Formula  Space group  Case  Functional  Remark  Result
PbPoMnO6  P312  neutral O vacancy, 27-atom cell  PBEsol+U  -  total spin magnetic moment of the cell 7 μB; max. atomic spin moment ms 2.994 μB
Rh7Cr  Fm-3m, #225  neutral Cr monovacancy, 32-atom cell  GGA-PBEsol  doubtful  total spin magnetic moment of the cell 4.179 μB
Hg2CdSe2Te  Cm, #8  Te-site Sb, 1 in 6  PET-OMat-S (machine-learned potential)  -  energy of substitution 1.1 eV
TiSnS4  Imma  (110) surface, 5.0 Å film  revTPSS  -  IP 6.1 eV